Calculated properties

r²SCAN on r²SCAN+rVV10 geometries gives a surface Al atom (bonded to 6 Ru and 4 Al, and to Cl and Nb of the adsorbate; level with the adsorbate-free surface's top heavy atom) beside reacted NbCl5 (split into Cl3Nb (on Al and Ru) and 2 × Cl (on Al and Ru)) on clean RuAl(110) surface (θ = 1.00 nm⁻²) (remark: other products may be lower) an initial-state Bader charge of Al (no core hole) of 1.96 e and a Bader charge of Al with the core hole (hole charge included) of 0.61 e. r²SCAN predicts that the carbon–oxygen complex (C_Al–O_i) in corundum (aluminum oxide) (charge -3, atom: Al with 5 O at 1.76 to 2.27 Å and 1 C at 1.86 Å, 1.9 Å from the defect) has a ground-state partial charge on aluminum from Bader analysis of 2.47 e and a Bader charge difference Δq of Al (defective minus pristine crystal) of -0.04 e. r²SCAN gives the gallium–hydrogen complex (Ga_Al–H_i) in wurtzite aluminum nitride (q = +1) a net Bader charge of one aluminum atom located 5.1 Å from the centre of the defect of 2.41 e. r²SCAN on r²SCAN+rVV10 geometries predicts that a surface Al atom (bonded to 6 Ni and 4 Al, and to O of the adsorbate; 0.1 Å above the adsorbate-free surface's top heavy atom; one of 2 alike) beside reacted CO2 (split into O (on Al and Ni) and CO (on Ni)) on clean NiAl(110) surface (θ = 1.08 nm⁻²) (remark: other products may be lower) has an initial-state Bader charge of Al (no core hole) of 1.82 e and a Bader charge of Al with the core hole (hole charge included) of 0.66 e.